Q: What does r2SCAN give for IrMgGe(001) (#62)?
A: The surface energy is 1.29 J/m2.

Task: estimate the r2SCAN result for Sc$_{3}$BiTe$_{2}$ (#71).
Answer: magnetic moment 0.00 μB/atom